DFT results

LDA gives Sb substituting for Sn (next to 3 Si and 1 Sn) in Sn5Ge7Si4 [P3m1] (1 in 15) (remark: doubtful: it includes the strain energy of another functional's geometry) a substitution energy E_sub of 0.70 eV.

SevenNet-l3i5 (machine-learned potential) predicts that the Nb_Ti defect (site 1 of 2) in D024 Pd₃Ti (substituted fraction x = 1/12) has a substitution energy E_sub of 0.97 eV.

r²SCAN+SOC predicts that Ca substituting for Mg in MgNiAu6 [P4/mmm] (1 in 4) (remark: doubtful: it includes the strain energy of another functional's geometry) has a substitution energy E_sub of -0.17 eV.

HSE06 gives the Hf_Cd defect in As₄Cd₂Ge [Pnma, No. 62] (substituted fraction x = 1/8) (remark: doubtful: it includes the strain energy of another functional's geometry) a substitution energy E_sub of 0.49 eV.

PET-OMat-S (machine-learned potential) predicts that the Ru_Hf defect (6-fold site) in Ge₂Hf₃ [P4/mbm, No. 127] (substituted fraction x = 1/18) has a substitution energy E_sub of 1.45 eV.

r²SCAN+rVV10 gives the S_Cl defect (next to 3 K, 1 Rb and 2 Tl) in Cl₄K₂RbTl [P2/m, No. 10] (substituted fraction x = 1/16) (remark: doubtful: it includes the strain energy of another functional's geometry) a substitution energy E_sub of 3.07 eV.

SevenNet-l3i5 (machine-learned potential) gives Sn substituting for Ga (site 2 of 4) in InGa4AlP6 [Pmm2] (1 in 8) a substitution energy E_sub of 0.78 eV.

MACE-MPA-0+D3(BJ) (machine-learned potential) predicts that O substituting for N in AlBNP [Pmc21] (1 in 8) has a substitution energy E_sub of -2.20 eV.